Simulation summary

At the DFT-r2SCAN level, CeTh3N4 (space group Cmmm, orthorhombic) shows a D(EF) of 0.47 per eV per atom.

At the DFT-r2SCAN level, Y2PdAu (space group P21/m) shows a D(EF) of 0.55 per eV per atom.

According to DFT-r2SCAN, Zr6Pd7Ga16 (space group Fm-3m, cubic) has a D(EF) of 0.34 per eV per atom.

At the DFT-r2SCAN level, HfPt4Zn2In (space group P4/mmm, tetragonal) shows a D(EF) of 0.26 per eV per atom.

At the DFT-r2SCAN level, MnHf5N6 (space group C2/m, monoclinic) shows a D(EF) of 0.26 per eV per atom.

According to DFT-r2SCAN, La3Ru2Ge4 (space group C2/m, monoclinic) has a D(EF) of 0.54 per eV per atom.

At the DFT-r2SCAN level, SrScPt2In (space group I-4m2) shows a D(EF) of 0.57 per eV per atom.

At the r2SCAN+rVV10 level, InAl2SnSe6 (space group C2/c) shows a D(EF) of 0.22 per eV per atom.